Calculated properties

Calculations on Mo2WTa3 (P4/mmm, tetragonal) with r²SCAN yield a formation energy per atom of -0.16 eV per atom.
With HSE, we obtain for Ti4C2SnP (P-6m2) (remark: doubtful: it includes the strain energy of another functional's geometry) a formation energy per atom of -1.01 eV per atom.
Calculations on TiNbSi2 (Amm2, orthorhombic) with GGA-PBEsol yield a formation energy per atom of -0.76 eV per atom.
With GGA-PBEsol, we obtain for YZn3Al4 (P4/mmm) a formation energy per atom of -0.23 eV per atom.
With TM, we obtain for AgZn2InO4 (I-42m) a formation energy per atom of -1.12 eV per atom.
With r²SCAN, we obtain for YCd2PO6 (R-3) a formation energy per atom of -2.19 eV per atom.
With LAK, we obtain for Y5Te (P4/mmm) (remark: doubtful: it includes the strain energy of another functional's geometry) a formation energy per atom of -0.34 eV per atom.
With GGA-PBEsol, we obtain for VGeS4 (I4_1md, tetragonal) a formation energy per atom of -0.47 eV per atom.
Calculations on CaScCu2Pb2 (P-3m1) with GGA-PBEsol yield a formation energy per atom of -0.33 eV per atom.
With PET-OMAD-S (machine-learned potential), we obtain for AlRuMo2 (P4mm, tetragonal) a formation energy per atom of -0.13 eV per atom.
Calculations on TaRb3Te2Po2 (Fmm2, orthorhombic) with WC yield a formation energy per atom of -0.66 eV per atom.
Calculations on PbZn4Te2Se3 (Cm) with LAK (remark: doubtful: it includes the strain energy of another functional's geometry) yield a formation energy per atom of -0.66 eV per atom.